Calculated properties

DFT (r2SCAN) run on LiZn(CO₃)(OH) (Pmn2₁), neutral carbon vacancy (VC), C-rich limit finished: defect formation enthalpy ΔHf = 6.96 eV
r2SCAN with HSE06 band edges run on ordered Mg₀.₅Cd₀.₂₅Zn₀.₂₅S (I4̄2m), sulfur vacancy (VS), growth conditions giving the lowest defect formation energy finished: ΔEf(q = +2) with the Fermi energy at the VBM = -1.32 eV, ΔEf(q = +1) with the Fermi energy at the VBM = 0.64 eV, ΔEf(q = 0) with the Fermi energy at the VBM = 2.23 eV, ΔEf(q = -1) with the Fermi energy at the VBM = 5.82 eV, ΔEf(q = -2) with the Fermi energy at the VBM = 9.61 eV
DFT (r2SCAN) run on V₅Sb₄ (310) surface (I4/m), Sb-terminated, with V, Sb and V beneath finished: outward relaxation of surface Sb atoms relative to the slab center = 0.00 angstrom
r2SCAN+rVV10 with HSE06 band edges run on CaAl2Si2-type BaCd₂As₂ (P3̄m1), erbium substitutional on cadmium (ErCd), growth conditions giving the lowest defect formation energy finished: ΔEf(q = +1) with the Fermi energy at the VBM = 0.15 eV, ΔEf(q = 0) with the Fermi energy at the VBM = 1.13 eV
DFT (r2SCAN) run on Nb3Al2C (P4132), dilute Cu solute (remark: it replaces Al) finished: enthalpy of solution at saturation = 0.25 eV, volume difference relative to the pure host = -2.1 Å³ per solute atom
hybrid DFT (HSE06) run on C₁₄H₁₀AgN₅O₃S₂ (001) surface (P2/c), O-terminated, with AgNO beneath, from the bulk band edges finished: electron affinity χ = 4.56 eV
DFT (r2SCAN) run on LaPdCu (P-6m2), (0001) surface, ending in half a plane of La over PdCu finished: isotropic surface stress f (tensile positive) = 0.6 N/m
DFT (r2SCAN) run on Ni3Sn-type Ti₃In (101̄0) surface, TiIn-terminated, with 2 Ti beneath finished: outward relaxation of surface Ti atoms relative to the slab center = -0.05 angstrom, outward relaxation of surface In atoms relative to the slab center = 0.06 angstrom
r2SCAN+rVV10 with HSE06 band edges run on Ba(OH)I (Pnma), iodine-on-oxygen antisite defect (IO), growth conditions giving the lowest defect formation energy finished: defect formation enthalpy with the Fermi energy at midgap = 3.38 eV
DFT (r2SCAN) run on perovskite YGaO₃ (001) surface (Pnma), O-terminated, with 2 O and Y beneath, from the bulk band edges finished: electron affinity χ = 1.43 eV
r2SCAN+rVV10 with HSE06 band edges run on ordered InAs₀.₂₅P₀.₇₅ (Amm2), germanium substitutional on phosphorus (GeP), 2b site (0.5, 0, 0.37) finished: (0/-) thermodynamic transition level above the valence band edge = 0.14 eV, (0/-) thermodynamic transition level below the conduction band edge = 0.96 eV
hybrid DFT (HSE06) run on ferroelectric orthorhombic HfO₂, fluorine substitutional on oxygen (FO), position 4a, x/a = 0.13, y/b = 0.43, z/c = 0.36 (remark: further charges may be stable) finished: (+/-) thermodynamic transition level above the valence band edge = 5.52 eV, (+/-) thermodynamic transition level below the conduction band edge = 0.56 eV
DFT (r2SCAN) run on PrPt₄B (101̄1) surface (P6/mmm), terminated by half a plane of Pr, with B beneath finished: E_vac − EF = 4.23 eV
r2SCAN with HSE06 band edges run on Bi₂O₃ (P2₁/c), carbon substitutional on oxygen (CO), crystallographic site 4e at (0.22, 0.05, 0.34), synthesis conditions most favoring the defect (remark: further charges may be stable) finished: ΔEf(q = +4) with the Fermi energy at the VBM = -3.67 eV, ΔEf(q = +2) with the Fermi energy at the VBM = 1.44 eV, ΔEf(q = +1) with the Fermi energy at the VBM = 2.96 eV, ΔEf(q = 0) with the Fermi energy at the VBM = 5.12 eV, ΔEf(q = -1) with the Fermi energy at the VBM = 7.52 eV, ΔEf(q = -2) with the Fermi energy at the VBM = 9.01 eV
r2SCAN+rVV10 with HSE06 band edges run on Mg4Te3S (Pmn21), N on S's site (remark: further charges may be stable) finished: number of unpaired electrons in the 0 charge state = 1, number of unpaired electrons in the -1 charge state = 0.00
r2SCAN+rVV10 with HSE06 band edges run on YBiSe₃ (P2₁/m), selenium-on-bismuth antisite defect (SeBi) finished: emission FWHM at 300 K for electron capture in charge state 0 = 0.34 eV
r2SCAN with HSE06 band edges run on SnGeO4 (I41md), interstitial H, in the growth that favours it most finished: defect formation enthalpy with the Fermi energy at midgap = -0.27 eV
r2SCAN with HSE06 band edges run on Rb₃AuGe₄ (Pmmn), gallium substitutional on germanium (GaGe), crystallographic site 4e at (0.25, 0.64, 0.17), synthesis conditions most favoring the defect finished: defect formation enthalpy with the Fermi energy at midgap = 0.54 eV
r2SCAN+rVV10 run on PtGaTe₄ (C2/m) finished: monolayer WF = 5.15 eV, monolayer thickness excluding van der Waals radii = 3.34 angstrom, d_interlayer (bulk) = 5.48 angstrom, shortest interatomic distance between layers = 3.36 angstrom
r2SCAN with HSE06 band edges run on La₂ZnPtO₆ (P2₁/c), platinum-on-zinc antisite defect (PtZn) (remark: further charges may be stable) finished: zero-phonon line energy E_ZPL for capture of a hole by the defect with charge +1 = 1.80 eV, E_rel (h⁺ capture at q = +1) = 0.63 eV, average vibrational quantum for hole capture by a center of charge +1 = 47 meV, lower limit on the Huang–Rhys factor for hole capture by a center of charge +1 = 13.2, classical barrier ΔEb for non-radiative hole capture in the +1 charge state = 0.55 eV, free-to-bound emission peak (radiative hole capture, initial q = +1) = 1.17 eV
r2SCAN+rVV10 run on Ba₂HfS₄ (I4/mmm), neutral barium vacancy (VBa), Ba-rich limit finished: defect formation enthalpy ΔHf = 7.13 eV
DFT (r2SCAN) run on La₃Pt₄Ga₂ (001) surface (C2/m), Pt-terminated, with Ga beneath finished: outward relaxation of surface Pt atoms relative to the slab center = -0.72 angstrom
r2SCAN with HSE06 band edges run on BaCuSF (P4/nmm), F on S's site (remark: further charges may be stable) finished: (+/-) thermodynamic transition level above the valence band edge = 1.39 eV, (+/-) thermodynamic transition level below the conduction band edge = 1.37 eV
r2SCAN with HSE06 band edges run on Mg₃BN₃ (P4/mmm), lithium substitutional on magnesium (LiMg), Wyckoff position 2h (0.5, 0.5, 0.26) (remark: further charges may be stable) finished: (0/-) thermodynamic transition level above the valence band edge = 0.60 eV, (0/-) thermodynamic transition level below the conduction band edge = 0.66 eV
DFT (r2SCAN) run on VGa (100) surface (P4/mmm), V-terminated, with Ga beneath finished: E_vac − EF = 3.80 eV
DFT (r2SCAN) run on ScCu4Sn (F-43m), neutral Sc vacancy, Sc-rich finished: E_f (unrelaxed) = 0.87 eV, change in net magnetisation = 0.0 μB
DFT (r2SCAN) run on Ca2Zn3Ga4Ge (P-4m2), (001) surface, ending in half a plane of Ca over Zn finished: E_vac − EF = 2.93 eV
r2SCAN+rVV10 with HSE06 band edges run on Sr₂TbAlSe₅ (Cmc2₁), cobalt substitutional on aluminum (CoAl) (remark: 4f levels left out) finished: (+/0) thermodynamic transition level above the valence band edge = 0.15 eV, (+/0) thermodynamic transition level below the conduction band edge = 2.31 eV, (0/-) thermodynamic transition level above the valence band edge = 0.76 eV, (0/-) thermodynamic transition level below the conduction band edge = 1.71 eV, (-/2-) thermodynamic transition level above the valence band edge = 2.37 eV, (-/2-) thermodynamic transition level below the conduction band edge = 0.09 eV
r2SCAN+rVV10 run on ordered Hg₀.₇₅Cd₀.₂₅Te (110) surface (Pmn2₁), HgTe-terminated, with HgTe, HgTe and CdTe beneath finished: outward relaxation of surface Hg atoms relative to the slab center = -0.72 angstrom, outward relaxation of surface Te atoms relative to the slab center = 0.15 angstrom
DD-RSH-CAM run on AgInW₂O₈ (P2/c), oxygen vacancy (VO), at (x, y, z) = (0.15, 0.13, 0.62), Wyckoff 4g finished: (2+/+) thermodynamic transition level above the valence band edge = 2.39 eV, (2+/+) thermodynamic transition level below the conduction band edge = 2.32 eV
DFT (r2SCAN) run on NiPd₂Zn₃ (100) surface (P4/mmm), terminated by half a plane of Zn, with NiPd₂ beneath finished: E_vac − EF = 4.27 eV
DFT (r2SCAN) run on hafnon (HfSiO₄), yttrium–titanium complex (YHf–TiHf) finished: pairing energy for Ti_Hf[0] + Y_Hf[-] → (Ti_Hf-Y_Hf)[-] (positive = bound) = 0.01 eV, pairing energy for Ti_Hf[-] + Y_Hf[-] → (Ti_Hf-Y_Hf)[2-] (positive = bound) = -0.31 eV, pairing energy for Ti_Hf[2-] + Y_Hf[-] → (Ti_Hf-Y_Hf)[3-] (positive = bound) = -0.62 eV